Simulation summary

HfSnS₄ (space group No. 74), S-site Br (BrS) (next to 2 Hf and 1 Sn), 1 in 16 | r²SCAN | ΔE_sub: -0.5 eV
K2NiF4 (space group I4/mmm), Mg substituting for Ni, 1 in 4 | AM05 (remark: doubtful: it includes the strain energy of another functional's geometry) | ΔE_sub: -5.5 eV
CdSc2O4 (space group R3m), Zn substituting for Cd (4-fold site), 1 in 4 | PET-OMAD-S+D3(BJ) (machine-learned potential) | ΔE_sub: -0.7 eV
ordered RuGe₀.₅Si₀.₅ (space group No. 123), Ge-site Cu (CuGe), 1 in 8 | GGA-PBEsol | ΔE_sub: 0.5 eV
Mg₃SSeTe (space group No. 156), Mg-site Cd (CdMg) (next to 1 S and 3 Se), 1 in 12 | SCAN (remark: doubtful: it includes the strain energy of another functional's geometry) | ΔE_sub: 1.6 eV
TiTaSi₄ (space group No. 5), Ti-site Zr (ZrTi), 1 in 5 | LDA (remark: doubtful: it includes the strain energy of another functional's geometry) | ΔE_sub: 0.0 eV
ZnSnAs2 (space group R3m), C substituting for As (next to 1 Sn and 3 Zn), 1 in 14 | r²SCAN | ΔE_sub: 3.0 eV
PbSO3 (space group P21/m), Ga substituting for Pb, 1 in 6 | LDA (remark: doubtful: it includes the strain energy of another functional's geometry) | ΔE_sub: 2.0 eV
ordered Hf₀.₅Zr₀.₅Se₁.₅Te₀.₅ (space group No. 156), Te-site S (STe), 1 in 4 | r²SCAN+D3(BJ) | ΔE_sub: -1.3 eV
W₂MoGeSi₅ (space group No. 1), Ge-site Al (AlGe), 1 in 4 | GGA-PBE (remark: doubtful: it includes the strain energy of another functional's geometry) | ΔE_sub: -0.8 eV
GeSi2C2Sn (space group P3m1), N substituting for C (next to 4 Si), 1 in 8 | LAK (remark: doubtful: it includes the strain energy of another functional's geometry) | ΔE_sub: -1.1 eV
CuBS2 (space group I-42d), I substituting for S, 1 in 16 | GGA-PBE | ΔE_sub: 3.2 eV
NbMoSe₄ (space group No. 187), Mo-site W (WMo), 1 in 4 | PBE+D3(BJ) | ΔE_sub: 0.4 eV
PbCdTe₂ (space group No. 166), Pb-site In (InPb), 1 in 7 | LDA | ΔE_sub: 0.1 eV
rock salt TiC (space group No. 225), Ti-site Ta (TaTi), 1 in 16 | GGA-PBEsol | ΔE_sub: -0.1 eV
PbSnSeTe (space group No. 160), Te-site Bi (BiTe), 1 in 7 | LDA (remark: doubtful: it includes the strain energy of another functional's geometry) | ΔE_sub: 1.0 eV
TaMoSe₃Te (space group No. 156), Te-site Bi (BiTe), 1 in 4 | PET-OMat-S (machine-learned potential) (remark: doubtful: it includes the strain energy of another functional's geometry) | ΔE_sub: 1.2 eV
FePd (space group No. 166), Fe-site Mn (MnFe), 1 in 16 | MACE-MPA-0 (machine-learned potential) | ΔE_sub: -0.1 eV
ordered YSc₀.₅In₀.₅N₂ (space group No. 119), N-site Si (SiN) (next to 1 In, 2 Sc and 3 Y), 1 in 16 | r²SCAN (remark: doubtful: it includes the strain energy of another functional's geometry) | ΔE_sub: 5.9 eV
tungstenite (WS₂) (space group No. 194), S-site Cl (ClS), under +3% of biaxial strain in the (0001) plane, 1 in 16 | LDA | ΔE_sub: 1.4 eV
LaRu2P2 (space group I4/mmm), Co substituting for Ru, 1 in 10 | SevenNet-l3i5 (machine-learned potential) | ΔE_sub: 0.2 eV
HfSSe (space group No. 187), Se-site Cl (ClSe), 1 in 8 | GGA-PBE (remark: doubtful: it includes the strain energy of another functional's geometry) | ΔE_sub: -0.8 eV
ordered InP₀.₂₅As₀.₇₅ (space group No. 25), As-site S (SAs) (site 1 of 2), 1 in 12 | GGA-PBEsol | ΔE_sub: 0.0 eV
6R-TaS2 (space group R3m), Br substituting for S (site 4 of 4), 1 in 16 | rVV10 | ΔE_sub: -0.1 eV
ordered Hf₀.₅Ti₀.₅SeTe (space group No. 10), Se-site Bi (BiSe), 1 in 8 | r²SCAN+rVV10 (remark: doubtful: it includes the strain energy of another functional's geometry) | ΔE_sub: 2.6 eV
Li₅CuO₂S (space group No. 123), S-site Cl (ClS), 1 in 4 | GGA-PBE | ΔE_sub: 0.7 eV
ordered Ga₀.₅Al₀.₅As (space group No. 1), As-site S (SAs) (site 4 of 4), 1 in 16 | optB88-vdW (remark: doubtful: it includes the strain energy of another functional's geometry) | ΔE_sub: 0.0 eV
ordered Sn₀.₁₂₅Si₀.₃₇₅Ge₀.₅ (space group No. 215), Sn-site Mg (MgSn), 1 in 4 | PET-OMat-S (machine-learned potential) | ΔE_sub: 1.0 eV
TiVSi₄ (space group No. 5), Ti-site Zr (Zr_Ti), 1 in 6 | PET-OMat-S (machine-learned potential) | ΔE_sub: 0.1 eV
TiPtSTe₃ (space group No. 6), Te-site Bi (BiTe) (site 2 of 3), 1 in 12 | LDA (remark: doubtful: it includes the strain energy of another functional's geometry) | ΔE_sub: 0.3 eV
GeBi₂Sb₂Te₇ (space group No. 156), Sb-site Sn (SnSb) (site 1 of 2), 1 in 6 | AM05 (remark: doubtful: it includes the strain energy of another functional's geometry) | ΔE_sub: -0.1 eV
Al4P3Sb (space group R3m), Ge substituting for Al (site 4 of 4), 1 in 16 | optB88-vdW (remark: doubtful: it includes the strain energy of another functional's geometry) | ΔE_sub: 2.1 eV